Compound; Case; Theory; Remark; Result
bare amorphous HfO2 surface; etch step CH3F(g) → CH3 (on 1 O) + F (on 1 Hf) (CH3F breaking its C-F bond), 1.19 nm² cell; RPBE//r²SCAN+rVV10; "not checked against measurements; one patch of a glass that a learned potential made"; "initial-state adsorption energy E_ads (negative values indicate binding) -0.36 eV; reaction energy ΔEr from the isolated reactants to the product -1.06 eV"
hydrogen-covered silicon (001)-2×1 surface with a single subsurface carbon atom immediately under the reacting site; "reaction Si2H6(g) + H* → SiH3* + SiH4(g) (exchange with a surface group; the molecule's Si atom gives one of its own H atoms to the leaving group, and takes the surface's) at a surface Si atom, 2.36 nm² cell"; ωB97M-V//r²SCAN+rVV10; not checked against measurements; "binding energy before reaction (negative if bound) -0.44 eV; net reaction energy including product desorption, from separated reactants to separated products -0.21 eV; pre-desorption reaction energy, from separated reactants to adsorbed products -0.43 eV; product desorption energy 0.22 eV"
Si(001) surface with a 2×1 surface unit cell and H termination; "reaction Si2H6(g) + H* → SiH3* + SiH4(g) (exchange with a surface group; the molecule's Si atom gives one of its own H atoms to the leaving group, and takes the surface's) at a surface Ge atom next to Si, 2.36 nm² cell"; ωB97M-V//r²SCAN+rVV10; not checked against measurements; "binding energy before reaction (negative if bound) -0.49 eV; net reaction energy including product desorption, from separated reactants to separated products -0.48 eV; pre-desorption reaction energy, from separated reactants to adsorbed products -0.70 eV; product desorption energy 0.23 eV"
hydroxylated α-cristobalite SiO2(101) with 4.9 single silanols per nm²; "reaction O-Hf(C5H5)(NMe2)2* + O3 → O-Hf(NMe2)2(C5H5O3)* (oxidant's insertion; following O-H* + HfCp(NMe2)3 → O-Hf(C5H5)(NMe2)2* + HNMe2; the grafted Hf is bonded to one O of the surface), 1.63 nm² cell"; RPBE//r²SCAN+rVV10; "not checked against measurements; an electron probably moves on adsorption; its electronic state is in doubt; the surface has already gained unpaired spins"; binding energy before reaction (negative if bound) -0.27 eV
NH2/NH-terminated β-Si3N4(0001) (6.0 NH2/nm², 6.0 NH/nm²); "etch step (*N)2SnF2 + H2O(g) → (*N)SnF2(OH) + *NH (H2O breaking the Sn-N back bond; once the site has reacted with 1 HF; Sn in place of the reacting Si atom; the site also has a dative bond to *NH2), 1.50 nm² cell"; r²SCAN+rVV10; not checked against measurements; "binding energy of the reactant to the surface (negative if bound) -0.68 eV; energy of the product state with respect to the non-interacting reactants -0.44 eV"
Si(111), with one H on each top Si atom; etch step (*Si)3SiH + MeOH(g) → (*Si)3Si(OCH3) + H2(g) (MeOH replacing H), 1.15 nm² cell; ωB97M-V//r²SCAN+rVV10; not checked against measurements; "initial-state adsorption energy E_ads (negative values indicate binding) -0.21 eV; reaction energy ΔE = E(separated products) − E(separated reactants) -0.67 eV; energy of the adsorbed product state with respect to the separated reactants -0.73 eV; E_des of the gaseous product 0.06 eV"
AlN(10-10), with one NH2 on each top Al and one H on each top N; reaction N-H* + ZnEt2 → N-ZnEt* + C2H6 (first ligand exchange), 0.93 nm² cell; r²SCAN+rVV10; not checked against measurements; "binding energy before reaction (negative if bound) -0.76 eV; net reaction energy including product desorption, from separated reactants to separated products -1.55 eV; energy of the separated products relative to the separated reactants, at the best site found -1.63 eV; pre-desorption reaction energy, from separated reactants to adsorbed products -1.84 eV; product desorption energy 0.29 eV"
bare W(110); etch step O2(g) → 2 O (each on 3 W) (O2 breaking its O-O bond), 1.13 nm² cell; RPBE//r²SCAN+rVV10; not checked against measurements; "initial-state adsorption energy E_ads (negative values indicate binding) -1.14 eV; reaction energy ΔEr from the isolated reactants to the product -7.54 eV"
clean In2O3(111) surface of the bixbyite phase; ligand transfer O* + COF2 → O-COF* + F*, which hands F to a top In atom (originally bonded to 5 O), 1.78 nm² cell; RPBE//r²SCAN+rVV10; not checked against measurements; "initial-state adsorption energy E_ads (negative values indicate binding) -0.22 eV; reaction energy ΔEr from the isolated reactants to the product -0.24 eV"
clean α-Al2O3(0001); ligand transfer O* + NbF5 → O-NbF4* + F*, which hands F to a top Al atom (originally bonded to 3 O), 1.37 nm² cell; ωB97M-V//r²SCAN+rVV10; not checked against measurements; "initial-state adsorption energy E_ads (negative values indicate binding) -4.40 eV; reaction energy ΔEr from the isolated reactants to the product -4.44 eV"
clean Si(001)-(2×1) with one subsurface Sb atom just below the reaction site; reaction SiH4(g) → SiH3* + H* (dissociative adsorption) at the two atoms of one dimer (bare Si and bare Si), 2.36 nm² cell; r²SCAN+rVV10; not checked against measurements; "binding energy before reaction (negative if bound) -0.35 eV; overall reaction energy, from the separated reactants to the product -2.02 eV"
amorphous InGaZnO4 with 6.9×10¹⁴ OH/cm²; "reaction O-SiH2I* + H2O → O-SiH2(OH)* + HI (co-reactant's ligand exchange; following O-H* + SiH2I2 → O-SiH2I* + HI; the grafted Si is bonded to one O of the surface), 1.16 nm² cell"; HSE06-D3(BJ)//r²SCAN+rVV10; "not checked against measurements; one patch of a glass that a learned potential made"; "binding energy before reaction (negative if bound) -0.91 eV; net reaction energy including product desorption, from separated reactants to separated products 0.16 eV; energy of the separated products relative to the separated reactants, at the best site found -0.23 eV; pre-desorption reaction energy, from separated reactants to adsorbed products -0.43 eV; product desorption energy 0.59 eV"
otherwise hydrogen-covered Si0.75Ge0.25(001)-(2×1) surface, epitaxially strained to the Si lattice parameter (−1.0%); reaction SiH2Cl2(g) → SiH2Cl* + Cl* (dissociative adsorption) at the two atoms of one dimer (bare Ge and bare Ge), 2.36 nm² cell; r²SCAN+rVV10; "not checked against measurements; one random arrangement of the alloy"; "binding energy before reaction (negative if bound) -0.41 eV; overall reaction energy, from the separated reactants to the product -1.64 eV"
clean GaN(000-1)-2×2 with Ga adatoms; "reaction N2H4(g) → NH2* + NH2* (dissociative adsorption; NH2 goes to the N rest atom and NH2 to the Ga adatom) at an adatom and the nearest rest atom (bare Ga and bare N), 1.05 nm² cell"; HSE06-D3(BJ)//r²SCAN+rVV10; not checked against measurements; "binding energy before reaction (negative if bound) -1.90 eV; overall reaction energy, from the separated reactants to the product -3.05 eV"